First-principles data

r2SCAN run on Al2Nb2Ti3C3 [R-3m, no. 166] finished: lattice constant a = 3.081 Å, lattice constant c = 48.97 Å
HSE06 run on Zr2S3 [P-31c], neutral Zr vacancy (site 3 of 3), 40-atom cell, Zr-rich (remark: doubtful: it includes the strain energy of another functional's geometry) finished: formation energy = 3.00 eV
MACE-MPA-0+D3(BJ) (machine-learned potential) run on Sr2Ba2S3O [I4/mmm, no. 139] finished: bulk modulus = 45 GPa
r2SCAN+SOC run on Ca2RhIr3Sn4 [C222] finished: density of states within about 0.4 eV of the Fermi level = 0.467 states/eV per atom